DFT results

* lead tin sulfide Pb<sub>4</sub>SnS<sub>5</sub> in C2/m, (010)-oriented surface, 8.3 Å film: LDA (remark: doubtful: it includes the strain energy of another functional's geometry) specific surface energy 0.43 J/m^2
* Mg-La-Pt-Al compound MgLaPt<sub>4</sub>Al<sub>2</sub> in R-3m, (11-20)-oriented surface, 6.4 Å film: r2SCAN+rVV10 specific surface energy 1.59 J/m^2
* indium nickel germanide InNiGe in F-43m, (110)-oriented surface, 8.4 Å film: HSE06 (remark: doubtful: it includes the strain energy of another functional's geometry) specific surface energy 1.04 J/m^2
* Cs<sub>2</sub>SbOF<sub>5</sub>(100) in I4mm, 9.5 Å film: r2SCAN+D3(BJ) specific surface energy 0.20 J/m^2
* Ta2NbWRu2 in Cmmm, no. 65, (100) slab, film thickness 8.9 Å: HISS (remark: doubtful: it includes the strain energy of another functional's geometry) specific surface energy 3.14 J/m^2
* Pd-Sn compound Pd<sub>2</sub>Sn<sub>3</sub> in P6<sub>3</sub>/mmc, (0001)-oriented surface, 19.5 Å film: HSE06 (remark: doubtful: it includes the strain energy of another functional's geometry) specific surface energy 0.92 J/m^2
* YAgS2 in C2, (100) surface, 10.0 Å film: r2SCAN+D3(BJ)-ATM specific surface energy 0.74 J/m^2
* LaRhNiSnSb(100) in P4/nmm, 4.4 Å film: HSE12s+SOC (remark: doubtful: it includes the strain energy of another functional's geometry) specific surface energy 1.03 J/m^2